Simulation summary

Crystal	Case	Functional	Remark	Difference between the polarities in the two interfaces' mean electron barrier (polarized up minus down) [eV]
short-circuited TiN(111)/Pca2_1-Hf0.5Zr0.5O2(001)/TiN(111) heterostructure with each electrode terminated by its Ti plane	8 cation planes thick, ordered alloy, rock-salt TiN strained to fit the film, abrupt single-domain model, polarization counted from cubic fluorite, with Sc in place of all the outermost cations and 1/2 O removed for each outermost cation at its top interface	LDA on r2SCAN+rVV10 geometries	not checked against measurements; a band edge may be pinned at the Fermi level; electrons in the film probably pin an interface's barrier	-0.51